Simulation summary

With HSE06 (relaxed in HSE06), we obtain for Cl_O in amorphous Ga-Zn oxide (Ga:Zn = 1:5) (mean over sites, E_F = E_CBM, vs. ½Cl2 and ½O2) (remark: a learned potential made the glass; not checked against measurements; some of its traps are shallow in r2SCAN, and may ionise in a larger cell) an E^f (q = -1) of 2.37 eV. Calculations on an O atom (bonded to 2 In and 1 Ga at 1.85 to 2.17 Å) in amorphous multicomponent oxide with In, Ga and Zn cations in a mole ratio of 1:4:1 (quenched structure 1, no defects) with LAK on r2SCAN geometries (remark: such values missed their lab check; a learned potential made the glass) yield an electric quadrupole coupling constant C_Q of the O-17 nucleus of 5.56 MHz. With DD-PBE0, we obtain for amorphous Ga2O3 with one O atom replaced by N (site: O, original bonds: O–Ga 1.83 Å, O–Ga 1.91 Å, O–Ga 1.92 Å) (remark: a learned potential made the glass; not checked against measurements, and a related check on crystals missed; a single hole may be bound too weakly; one site in one model) a correlation energy U including structural relaxation of 0.78 eV. With LAK on r2SCAN geometries, we obtain for an O atom (bonded to 3 In and 1 Ga; 3.91 Å from the defect) at an O vacancy holding one H (charge -1; as H on metal; the missing O was bonded to 3 In; nearest metals In at 1.6 Å, In at 2.1 Å, In at 2.2 Å, Ga at 2.9 Å and Ga at 3.5 Å) in amorphous InGaZnO4 (cooled at 3 K/ps) (remark: such values missed their lab check; a learned potential made the glass; metals trap two of the electrons, and in HSE06 such forms are almost never as stable as charge +1) an electric quadrupole coupling constant C_Q of the O-17 nucleus of -1.77 MHz. With rev-vdW-DF2, we obtain for CH3CH2CH2C adsorbed on the Co(0001) surface a net atoms-in-molecules (AIM) charge of the adsorbate of -0.42 e, a ΔΦ upon adsorption (1 adsorbate per 0.85 nm²) of -0.66 eV and a highest unscaled harmonic adsorbate frequency ω_max of 3008 cm-1. With r2SCAN on r2SCAN+rVV10 geometries, we obtain for a C atom (bonded to 2 H, C and I) of intact adsorbed EtI on clean Ru(0001) (at a coverage of 0.99/nm²) (remark: at best metastable, as a reacted form is lower) a C Bader charge (ground state) of -0.16 e, a net Bader charge of the core-ionized carbon atom, core-hole charge included of -1.11 e and an extra electrons in the adsorbate's Bader volumes with the core hole relative to the ground state (overestimate of charge transfer) of 0.90. With HSE06, we obtain for F on O's site in amorphous In-Ga-Zn oxide (In:Ga:Zn = 1:3:2) (at an O site originally bonded to Ga at 1.85 Å, In at 2.06 Å, In at 2.12 Å, Zn at 2.47 Å, Fermi level at the conduction band minimum, against ½F2 and ½O2) (remark: a learned potential made the glass; not checked against measurements; one site in one model; the ion has left its site, so it's more like an interstitial near a neutral vacancy) an E^f (q = -1) of 0.63 eV. Calculations on Mg-site Cd (Cd_Mg) in rock-salt magnesium monoxide (charge state q = 0) with PBEsol (partly with r2SCAN force constants) + T-matrix and Boltzmann transport (remark: the same calculation in r2SCAN missed its lab check) yield a defect concentration n_d that lowers κ_L by 10% at 300 K of 2.7e+19 per cm³ and a defect concentration n_d that lowers κ_L by 50% at 300 K of 4.6e+20 per cm³. Calculations on a freestanding (100) thin film (t = 1.1 nm) of cubic molybdenum (Mo) (space group Im-3m) (7 atomic layers thick, top surface covered by an ordered hydrogen overlayer at 10.1 atoms nm⁻², T = 300 K, current ∥ [011]) with RPBE on rescaled r2SCAN geometries (remark: not checked against measurements; for the clean film: functionals differ widely on its moments) yield a fraction of the adsorbate-free film's ballistic conductance along the same lattice direction of 0.840. Calculations on an O atom (bonded to 2 In and 2 Zn; 3.51 Å from the defect) at interstitial H (charge -1; as a hydroxyl; nearest metals Zn at 2.4 Å, Zn at 2.4 Å, In at 2.7 Å, In at 2.7 Å and Ga at 2.7 Å) in amorphous In-Ga-Zn oxide (In:Ga:Zn = 5:1:3) with r²SCAN (remark: such values missed their lab check; a learned potential made the glass; it may ionize in a larger cell; metals trap two of the electrons, and in HSE06 such forms are almost never as stable as charge +1) yield an electric quadrupole coupling constant C_Q of the O-17 nucleus of -3.08 MHz and an EFG asymmetry parameter η of 0.82. With HSE06, we obtain for O-site C (C_O) in corundum (aluminum(III) oxide) (-1 charge state, S = 1/2, symmetry close to C2) a N↑ − N↓ summed over all Al atoms of 0.11 electrons, a N↑ − N↓ summed over all C atoms of 0.73 electrons and a N↑ − N↓ summed over all O atoms of 0.16 electrons. With HSE06, we obtain for the Hf vacancy (V_Hf) in monoclinic hafnium(IV) oxide (space group P21/c) (μ_tot(q = -2) = 0 μB, μ_tot(q = -3) = 1 μB, q = -2 in a metastable atomic configuration) (remark: one charge is never the lowest (negative U); one vibration describes it poorly; such values missed their lab check) a ħΩ (charge -2, -2/-3 configuration coordinate) of 42 meV, a S (q = -3, from the q = -2 geometry) of 160 and a ħΩ (charge -3, -2/-3 configuration coordinate) of 27 meV. With PBEsol on r2SCAN+rVV10 geometries, we obtain for a freestanding ZrO2 membrane with (-111) faces and 5 cation layers, derived from the monoclinic P21/c polymorph (zero adsorbate coverage) (remark: not checked against measurements) a γ_surf (mean of both faces) of 1.08 J m⁻², an E − E(bulk monoclinic P21/c) of 299.7 meV per cation and a magnitude of the vacuum-level offset between the two faces of 0.00 eV. Calculations on SiBr4 + Si2H6 → SiH3SiBr3 + SiH3Br (silylation, gas phase) with PW6B95-D3(BJ)//ωB97X-D3(BJ) (remark: not checked against measurements) yield a reaction enthalpy ΔH_r (298 K) of -12.9 kJ/mol. With PBEsol, we obtain for Ru substituting for Al at the Σ5 (310)[001] symmetric tilt grain boundary in CsCl-type NiAl (one solute atom per 0.78 nm²) (remark: not checked against measurements) a minimum segregation energy over all sites, relative to a substitutional site in bulk NiAl (negative if bound) of -0.59 eV. Calculations on Al-site Na (Na_Al) in 2H-aluminium nitride (charge -2, atom: Al with 4 N at 1.80 to 1.92 Å, 3.1 Å from the defect) with r2SCAN ΔSCF (remark: such values missed their lab check, which had only other elements) yield an E_B(Al 2p) − E_B(Al 2p, perfect crystal) of -1.23 eV, an initial-state Al 2p binding-energy shift with respect to the pristine crystal of -1.22 eV and a final-state relaxation contribution to the Al 2p BE shift from the perfect-lattice value of -0.01 eV.